DFT results

According to LDA, Ge₄SSe₃ (No. 6) has a bulk elastic modulus of 44 GPa.